First-principles data

## TiNb4C4 (I4/m)
MACE-MPA-0 (machine-learned potential) results
elastic constant C44: 120.3 GPa
VRH Poisson's ratio: 0.263
speed of sound (longitudinal, polycrystalline): 7.860 km/s
transverse wave speed cT in a polycrystalline solid: 4.460 km/s
Debye temperature from elastic constants: 640.1 K

## MgHgS2 (Pna21), (010) surface, 4.1 Å film
TM results
calculated electronic band gap: 2.5 eV

## As4CoFe (No. 10), neutral vacant cobalt site (Va_Co), 24-atom supercell, referenced to the pure elements
HSE06 results
remark: doubtful: it includes the strain energy of another functional's geometry
formation energy: 3.0 eV

## Cd4MnS4Se(100) slab (No. 82), film thickness 4.6 Å
HSE06 results
calculated electronic band gap: 2.1 eV

## Ag2Te2S (P-1), Se substituting for Te (next to 3 Ag and 1 Te), 1 in 12
optPBE-vdW results
DOS near EF (about ±0.4 eV): 0.398 states/eV per atom

## δ′-dititanium nitride(101) slab (No. 141), film thickness 14.9 Å
PBEsol results
DOS near EF (about ±0.2 eV): 0.702 states/eV per atom

## PtS6SnV (No. 8)
PBEsol results
remark: doubtful: it includes the strain energy of another functional's geometry
ΔEf: -0.5 eV/atom

## Ga4PdSc5 (No. 123)
r2SCAN results
a: 3.352 Å
c-axis length: 16.49 Å

## Ba2CuPt (No. 160), substitutional zirconium impurity at the barium site (Zr_Ba) (site 1 of 2), 1 in every 14 substituted
vdW-DF3-opt1 results
remark: doubtful: it includes the strain energy of another functional's geometry
substitution energy: 1.1 eV

## Co2LiGe (P4/mmm)
BEEF-vdW results
DOS near EF (about ±0.4 eV): 0.805 states/eV per atom

## B8 aluminum monophosphide(10-10) slab, film thickness 12.4 Å
MGGAC results
DOS near EF (about ±0.2 eV): 0.057 states/eV per atom

## N5Ta4(100) slab (No. 87), film thickness 13.6 Å
r2SCAN results
⟨dNN⟩: 2.059 Å
slab thickness d between the centres of the outermost atoms: 13.14 Å
minimum atomic pair distance r_min: 1.933 Å